| formula | space group | system | theory | remark | theoretical band gap [eV] |
|---|---|---|---|---|---|
| Fe₃Pt₂Ni₇ | No. 47 | - | PBEsol | - | 0.00 |
| MgCdSSe | No. 156 | - | GW (G0W0@PBE) | - | 2.33 |
| SnGe₃Si₂N₈ | No. 6 | +1.6% biaxial strain in the (001) plane, other dimensions held | PBEsol | - | 1.96 |
| HfNbCN | No. 160 | on the lattice of TiNbCN | rSCAN | - | 0.00 |
| tetragonal SZO | - | - | mBJ | - | 4.56 |
| Ga₈Te₃Se₃S₂ | No. 156 | - | PBE+D2 | doubtful: the gap is so narrow that the bands may be crossed or inverted | 0.12 |
| Si₄GeC₃ | No. 215 | +1% uniaxial strain along [111] | optB86b-vdW | - | 0.00 |
| CdZnO₂ | No. 156 | -1.5% biaxial strain in the (0001) plane | PBE+D3(BJ) | - | 0.00 |